U3Au3Sn4 (I-43d): theory against experiment

### Band gap
| source | value | notes |
|---|---|---|
| r²SCAN | 0.00 eV | calculated |
| expt. | 0 eV | Y3Au3Sb4 type, a metal, no gap |